When InBPSb [Pmm2] is calculated with PBEsol, the formation energy from the elements is 0.0 eV/atom.

When HfSe6SnZr [P312, trigonal] is calculated with revTPSS (remark: doubtful: it includes the strain energy of another functional's geometry), the formation energy from the elements is -1.0 eV/atom.

We ran rVV10 on AsBiS3 [Pmn21, orthorhombic] and found that its formation energy from the elements is -0.3 eV/atom.

We ran PBEsol on YCu2GeAs [I4mm] and found that its formation energy from the elements is -0.5 eV/atom.

We ran PBEsol on AsCa4ClTe2 [I4/mmm, tetragonal] and found that its formation energy from the elements is -1.7 eV/atom.

We ran HSE06 on CoCuIn3 [P3m1, trigonal] (remark: doubtful: it includes the strain energy of another functional's geometry) and found that its formation energy from the elements is 0.1 eV/atom.

We ran r2SCAN+D3(BJ) on Li2LuSe4Y [P2/m, monoclinic] (remark: doubtful: it includes the strain energy of another functional's geometry) and found that its formation energy from the elements is -2.0 eV/atom.

We ran TM on B4Ga2N3P3 [C222, orthorhombic] (remark: doubtful: it includes the strain energy of another functional's geometry) and found that its formation energy from the elements is -0.2 eV/atom.